Simulation summary

When AgCuHgGeS4 (I-4) (on the lattice of AgCuHgSnS4) is calculated with HSE, the theoretical Eg^dir is 0.967 eV.
We ran N12-SX on AuCaSrAs (F-43m) and found that its theoretical Eg^dir is 0.662 eV.
We ran r2SCAN0 on NaNO3 (R32) and found that its theoretical Eg^dir is 6.728 eV.
We ran LDA on Ti2HfGeO8 (C2/m) and found that its theoretical Eg^dir is 1.738 eV.
We ran LDA on Al2CaSe4 (I-4) and found that its theoretical Eg^dir is 2.829 eV.
We ran GW (G₀W₀@r2SCAN) on zinc-blende ZnS (F-43m) and found that its theoretical Eg^dir is 3.598 eV. In experiments on it, the band gap is 3.8 eV (cubic, single crystal).
We ran HSE on HfBa2S2Te2 (I4/mmm) and found that its theoretical Eg^dir is 0.837 eV.
When CdCu2GeS4 (I-42m) is calculated with PBE0, the theoretical Eg^dir is 2.252 eV. In the lab, CdCu2GeS4 (orthorhombic, Pmn21) shows a band gap of 2.05 eV.
We ran GW (G₀W₀@r2SCAN) on VNbMgO2F8 (Cm) and found that its theoretical Eg^dir is 6.811 eV.
We ran evGW0@r2SCAN on BeCdSSe (P-4m2) and found that its theoretical Eg^dir is 3.119 eV.
When Ge2N2O (Cmc2_1) is calculated with HSE, the theoretical Eg^dir is 4.563 eV.
When ordered LiCl0.5I0.5 (I-42d) (+3% (001) biaxial strain, out-of-plane dimension fixed) is calculated with evGW0@PBEsol, the theoretical Eg^dir is 6.689 eV.